Calculated properties

| crystal | symmetry | case | functional | remark | result |
|---|---|---|---|---|---|
| monoclinic ZrO2 | P21/c | N on O's site, on the O site with 3 Zr neighbours at a mean 2.09 Å, net spin 1 μB at charge +2 and 0 μB at charge +1, in a metastable form at charge +1 | DD-r2SCAN + one-dimensional multiphonon theory with HSE06 coupling | it has rearranged away from the named sites; one charge is never the lowest (negative U); the host also self-traps holes; from an extrapolated curve; such values missed their lab check badly, and real capture can be far faster | σp (direct multiphonon, 300 K, q = +1) 4.2e-21 cm² |
| ordered AlSb₀.₇₅As₀.₂₅ | P4̄3m, No. 215 | Cl substitutional on As, an ordered alloy | DD-RSH-CAM | spin-orbit coupling matters here, and is left out | charge-state transition level (0/2+) referenced to the VBM 0.84 eV; charge-state transition level (0/2+) under the CBM 0.63 eV |
| hcp-Ru STGB (112̄2)[11̄00] with Ag solute | - | most stable site, one solute atom per 0.95 nm² | DFT-r2SCAN | - | distance from the Ag solute to the nearest Ru atom 2.67 angstrom; Bader charge of the silver solute -0.11 e; site volume of the Ag solute from Voronoi tessellation 15.0 Å^3 |
| polar o-phase (Pca21) HfO₂ (010) film with 6 layers of metal ions and vacuum on both sides | - | polar axis c, 2×1 cell, bare, doped with 2 Y for Hf and 1 O vacancy per 53 Å² cell, dopants in the outermost cation layer at the face with the higher vacuum level before doping | r2SCAN+rVV10 | not checked against measurements | avg. effective CN of Y 5.0; average Y bond length 2.197 angstrom; mean Y Bader charge 2.18 e; shortest Y–Y distance 3.53 angstrom; minimum Y–oxygen vacancy separation 2.08 angstrom; mean Δ(bond vector) far from dopants 0.01 angstrom |